Simulation summary

Task: estimate the HSE result for Li₆Nb₂O₇ (space group #2).
Answer: computed least direct gap 1.45 eV

Task: estimate the r²SCAN result for InP₃N₆ (space group #122).
Answer: energy above competing phases 7 meV/atom